compound; symmetry; system; method; result
CuNi₆O₁₂; C2/m; (001)-oriented surface; DFT (r2SCAN); vacuum work function 7.4 eV
Mg2GeTe4; I-42m; -; DFT (r2SCAN); V/N 35 A^3/atom
ZnBe₃Te₄; I4̄2m; -; r2SCAN+rVV10; E_f -0.5 eV/atom
BHF2; Cmcm; -; HSE06+D3; E_f -1.9 eV/atom
PbNd₃MgSb₃O₁₄; R3̄m; -; DFT (r2SCAN); V/N 13 A^3/atom
calcium peroxide (CaO₂); C2/c; -; DFT (r2SCAN); V/N 13 A^3/atom
BaCuScTeS2; Cmcm; -; DFT (r2SCAN); net magnetic moment μ 0.0 μ_B/atom
CsTlBa₂V₂O₈; P2₁; (001)-oriented surface; DFT (r2SCAN); surface energy 0.5 J/m²